DFT results

alpha-Al2O3 (R-3c), Ga on Al's site next to Ge on Al's site, charge 0, spin 1/2, about C3 symmetry by HSE06 (remark: this charge is never the stable one) → integrated spin density summed over all Al sites 0.02 electrons, integrated spin density summed over all Ga sites 0.00 electrons, integrated spin density summed over all Ge sites 0.39 electrons, integrated spin density summed over all O sites 0.59 electrons
aluminum nitride (AlN), Mg_Al-Mg_Al, spin-1/2 center with charge -1, near-Cs symmetry by HSE06 → integrated spin density summed over all Al sites 0.00 electrons, integrated spin density summed over all Mg sites 0.03 electrons, integrated spin density summed over all N sites 0.97 electrons